First-principles data

1. orthorhombic CaCu2O3 (100) surface (Pmmn, No. 59), CaCu2O3 termination above CaCu2O3: r2SCAN meta-GGA Ca surface-atom displacement along the outward normal, referenced to the slab center 0.07 angstrom, Cu surface-atom displacement along the outward normal, referenced to the slab center -0.09 angstrom
2. trigonal SrBPO5 (10-10) surface (P3121, No. 152), O (out of SrPO) termination above O, SrP (out of SrPO) and O: r2SCAN meta-GGA O surface-atom displacement along the outward normal, referenced to the slab center -0.18 angstrom
3. K2SmP2S7 (C2), (20-1) surface, ending in S over SmS3: r2SCAN+rVV10 S surface-atom displacement along the outward normal, referenced to the slab center 0.11 angstrom
4. tetragonal Ba3InSe4Cl (112) surface (I4/mcm, No. 140), a half layer of In2Cl2 termination above Se: r2SCAN+rVV10 Cl surface-atom displacement along the outward normal, referenced to the slab center -0.35 angstrom, In surface-atom displacement along the outward normal, referenced to the slab center -0.74 angstrom
5. tetragonal Ti3Co5B2 (110) surface (P4/mbm, No. 127), a half layer of Ti termination above TiCo2: r2SCAN meta-GGA Ti surface-atom displacement along the outward normal, referenced to the slab center -0.06 angstrom
6. cubic Co4N (111) surface (Pm-3m, No. 221), a half layer of N termination above 4 Co: r2SCAN meta-GGA N surface-atom displacement along the outward normal, referenced to the slab center -0.01 angstrom
7. tetragonal ZrNi4As2 (100) surface (P42/mnm, No. 136), As termination above Ni: r2SCAN meta-GGA As surface-atom displacement along the outward normal, referenced to the slab center 0.03 angstrom
8. tetragonal Ba7SnBi2O2 (001) surface (I4/mmm, No. 139), Ba termination above Bi: r2SCAN+rVV10 Ba surface-atom displacement along the outward normal, referenced to the slab center -0.14 angstrom
9. Sr2BiGeS5 (Cmc21), (100) surface, ending in Sr2BiGeS5 over Sr2BiGeS5: r2SCAN+rVV10 Ge surface-atom displacement along the outward normal, referenced to the slab center 0.04 angstrom, Sr surface-atom displacement along the outward normal, referenced to the slab center -0.29 angstrom, Bi surface-atom displacement along the outward normal, referenced to the slab center -0.21 angstrom
10. tetragonal Ga2TeS2 (110) surface (I41md, No. 109), Ga termination above a half layer of S and Te: r2SCAN+rVV10 Ga surface-atom displacement along the outward normal, referenced to the slab center -0.53 angstrom
11. tetragonal In2GeTe (110) surface (I-42d, No. 122), In termination above GeTe: r2SCAN+rVV10 In surface-atom displacement along the outward normal, referenced to the slab center -0.60 angstrom
12. monoclinic La3RuSi3 (001) surface (C2/m, No. 12), LaSi termination above La: r2SCAN meta-GGA La surface-atom displacement along the outward normal, referenced to the slab center 0.06 angstrom, Si surface-atom displacement along the outward normal, referenced to the slab center -0.16 angstrom